| Crystal | Space group | Functional | Remark | Result |
|---|---|---|---|---|
| ZrGeO4 | C2/m, monoclinic | TM | - | hole effective mass m_h* harmonically averaged over directions 2.405 m_0 |
| YScO4 | Cm | r2SCAN+D3(BJ)-ATM | doubtful | hole effective mass m_h* harmonically averaged over directions 1.942 m_0 |
| NaAlTe2 | I-42d | DFT-PBEsol | - | hole effective mass m_h* harmonically averaged over directions 0.444 m_0; C11 48.01 GPa; C12 20.79 GPa; C13 20.18 GPa; C33 17.43 GPa |
| Ca3Zn5S7Se | P3m1, trigonal | DFT (r2SCAN) | - | hole effective mass m_h* harmonically averaged over directions 0.506 m_0 |
| CdHgBe4S6 | P3m1, trigonal | MGGAC | - | hole effective mass m_h* harmonically averaged over directions 0.840 m_0 |
| CdAt2 | I-42d, tetragonal | rev-vdW-DF2 | - | hole effective mass m_h* harmonically averaged over directions 0.443 m_0; Hill shear modulus 5.36 GPa; Young's modulus E in the Hill approximation 13.82 GPa; C11 14.98 GPa; C12 7.49 GPa; C13 9.73 GPa |
| Hg2AsI2 | P-1 | r2SCAN+D3(BJ)-ATM | - | hole effective mass m_h* harmonically averaged over directions 0.875 m_0 |
| InGa2Al3Sb6 | Pmm2, orthorhombic | MS-PBEl | - | hole effective mass m_h* harmonically averaged over directions 0.229 m_0 |
| CuInAl3GaS8 | R3m, rhombohedral | DFT (r2SCAN) | - | hole effective mass m_h* harmonically averaged over directions 1.050 m_0 |
| Ga3AlAs2Sb2 | Cmm2 | TASK | - | hole effective mass m_h* harmonically averaged over directions 0.146 m_0 |
| TiHf2O6 | P-31m | DFT (LDA) | - | hole effective mass m_h* harmonically averaged over directions 0.789 m_0 |
| CsAlSeS | Ama2 | DFT-PBEsol | doubtful | hole effective mass m_h* harmonically averaged over directions 2.398 m_0 |
| BaSrCa2O2Te2 | P3m1, trigonal | TASK | - | hole effective mass m_h* harmonically averaged over directions 0.908 m_0 |
| Sr3PCl3 | Pm-3m, cubic | DFT-PBEsol | - | hole effective mass m_h* harmonically averaged over directions 0.388 m_0; Hill shear modulus 23.55 GPa; Young's modulus E in the Hill approximation 58.33 GPa; C11 91.04 GPa; C12 10.30 GPa |
| Lu2S2Se | Immm | mTASK | doubtful | hole effective mass m_h* harmonically averaged over directions 0.447 m_0 |
| AuRhO2 | P63/mmc, hexagonal | r2SCAN+rVV10 | - | hole effective mass m_h* harmonically averaged over directions 4.100 m_0 |
| ordered Cd0.75Zn0.25Te | P3m1, trigonal | GLLB-SC | - | hole effective mass m_h* harmonically averaged over directions 0.229 m_0 |
| Ca2MgS3 | P-3m1, trigonal | GLLB-SC | - | hole effective mass m_h* harmonically averaged over directions 0.645 m_0 |
| ordered AlAs0.5Sb0.5 | C222, orthorhombic | DFT-PBEsol | - | hole effective mass m_h* harmonically averaged over directions 0.230 m_0; Hill shear modulus 33.57 GPa; Young's modulus E in the Hill approximation 85.27 GPa; Poisson's ratio ν_H in the Hill approximation 0.270; empirically estimated Vickers hardness 5.070 GPa |
| Sr4Y3Sc5O16 | Pm, monoclinic | DFT-PBEsol | - | hole effective mass m_h* harmonically averaged over directions 2.090 m_0; Hill shear modulus 76.19 GPa; Young's modulus E in the Hill approximation 193.5 GPa; highest phonon frequency at q = 0 for the cell used in the calculation 639.1 cm^-1; E_mix (ref. SrY2O4 and SrSc2O4, both Pnma) 18.25 meV atom⁻¹; Poisson's ratio ν_H in the Hill approximation 0.270 |
| LaZr2NbO8 | I-4, tetragonal | DFT-PBEsol | doubtful | hole effective mass m_h* harmonically averaged over directions 2.183 m_0 |
| CsBa2O6At | R-3, rhombohedral | LAK | - | hole effective mass m_h* harmonically averaged over directions 1.943 m_0 |
| ZnSiN2 | R3m, rhombohedral | MS1 | - | hole effective mass m_h* harmonically averaged over directions 0.616 m_0 |
| K2GaBiO4 | P2/m | HISS+SOC | doubtful | hole effective mass m_h* harmonically averaged over directions 0.956 m_0 |
| Cd2HgZnS4 | R3m | DFT-PBEsol | - | hole effective mass m_h* harmonically averaged over directions 0.223 m_0; Hill shear modulus 19.24 GPa; Young's modulus E in the Hill approximation 52.46 GPa; C11 92.22 GPa; C12 48.86 GPa |
| Li2LaAlO4 | I-42m, tetragonal | DFT-PBEsol | - | hole effective mass m_h* harmonically averaged over directions 2.627 m_0; Hill shear modulus 54.95 GPa; Young's modulus E in the Hill approximation 143.4 GPa; C11 247.2 GPa; C12 80.19 GPa |
| Cs2ZrBr6 | P-3m1 | DFT-PBEsol | doubtful | hole effective mass m_h* harmonically averaged over directions 1.351 m_0 |
| Ba2SiGeO6 | P21, monoclinic | vdW-DF2 | - | hole effective mass m_h* harmonically averaged over directions 5.402 m_0 |
| K2AlH5 | P4/mmm, tetragonal | DFT (r2SCAN) | - | hole effective mass m_h* harmonically averaged over directions 0.955 m_0 |
| Cs2Pt3Te4 | Fmmm | DFT-PBEsol | - | hole effective mass m_h* harmonically averaged over directions 0.494 m_0; Hill shear modulus 7.08 GPa; Young's modulus E in the Hill approximation 18.83 GPa; Poisson's ratio ν_H in the Hill approximation 0.330; longitudinal wave speed c_L in a polycrystal 1.911 km s⁻¹ |
| In2AlP2As | Cm, monoclinic | DFT (r2SCAN) | - | hole effective mass m_h* harmonically averaged over directions 0.221 m_0 |
| Ge3CO8 | C2 | MS-PBEl | doubtful | hole effective mass m_h* harmonically averaged over directions 5.221 m_0 |